First-principles data

At the r2SCAN with HSE06 band edges level, F on O's site in tetragonal YNbO4 (space group I41/a) shows a classical barrier for nonradiative hole capture in charge state 0 of 2.82 eV.
At the r2SCAN with HSE06 band edges level, Ga on Sr's site in SrGa2O4 (space group P21/c) (site 4e at 0.22 0.61 0.23) shows a classical barrier for nonradiative hole capture in charge state 0 of 0.25 eV.
At the r2SCAN with HSE06 band edges level, Nb replacing Hf in Hf2ON2 (space group I4/mmm) (remark: further charges may be stable) shows a classical barrier for nonradiative hole capture in charge state 0 of 1.56 eV.
According to r2SCAN with HSE06 band edges, Sb replacing Ge in eulytine-type Bi4Ge3O12 has a configuration-coordinate crossing-point barrier for electron capture by the 0 charge state of 0.17 eV.
At the r2SCAN+rVV10 with HSE06 band edges level, a native O interstitial in SrBi2O4 (space group C2/m) shows a classical barrier for nonradiative hole capture in charge state -1 of 0.39 eV and a vertical emission energy for radiative hole capture by the -1 state of 1.18 eV.
According to r2SCAN with HSE06 band edges, Nb replacing Hf in cotunnite HfO2 (space group Pnma) (remark: further charges may be stable) has a classical barrier for nonradiative hole capture in charge state 0 of 2.23 eV.
According to DD-RSH-CAM, Zr on Sr's site in cubic SrTiO3 (space group Pm-3m) (remark: further charges may be stable; The perfect crystal gains by a distortion that a defect or a carrier set off in another calculation, so it is probably unstable at 0 K, and these numbers are for the undistorted form) has a classical barrier for nonradiative hole capture in charge state +1 of 1.99 eV.
At the r2SCAN with HSE06 band edges level, a native W interstitial in YWN3 (space group C2/c) (remark: further charges may be stable) shows a classical barrier for nonradiative hole capture in charge state +2 of 0.27 eV.